Formula & Space group & Case & Functional & Remark & Electronic DOS in a window of about ±0.4 eV centered on the Fermi energy [states/eV per atom] \\
\hline
Pd5BiSe & P4/mmm & - & mBEEF & - & 0.608 \\
SnGeSi$_{4}$ & No. 164 & - & DFT-LDA & - & 0.118 \\
Ta$_{5}$CdS$_{12}$ & No. 143 & pair in the far arrangement & r2SCAN+D3(BJ) & - & 0.331 \\
MoCoNi$_{2}$Si$_{5}$ & No. 119 & neutral antisite Ni on the Co sublattice, 45-atom host supercell & r2SCAN meta-GGA & - & 0.407 \\
Co$_{2}$AlGe$_{2}$ & No. 12 & - & mBEEF & - & 0.413 \\
Sc3Ag4Ge2 & P31m & neutral Ge vacancy, 27-atom cell & HSEsol & - & 0.388 \\
Au$_{5}$In & No. 10 & neutral Au vacancy defect (site 2 of 3), 36-atom host supercell & DFT (PBEsol) & - & 0.311 \\
Ti$_{2}$V$_{2}$CN$_{3}$ & No. 166 & B substitutional on N (next to 6 V), sublattice concentration 1/12 & DFT (PBEsol) & - & 0.516 \\
molybdenum phosphide (MoP) & No. 194 & neutral Mo vacancy defect, biaxially strained by +1% in the (0001) plane, cell of 36 atoms & optB88-vdW & - & 0.427 \\
Ag$_{4}$SnSe$_{5}$ & No. 87 & neutral antisite Ag on the Sn sublattice, 40-atom host supercell & r2SCAN+SOC & - & 0.436 \\
Au$_{7}$Ag$_{2}$ & No. 162 & neutral Au vacancy defect (next to 2 Ag and 10 Au), 27-atom host supercell & DFT (PBEsol) & doubtful & 0.334 \\
Ti5Nb5Mo2 & C2/m & neutral Ti vacancy (next to 6 Mo, 6 Nb and 2 Ti), 36-atom cell & DFT (PBEsol) & - & 1.433 \\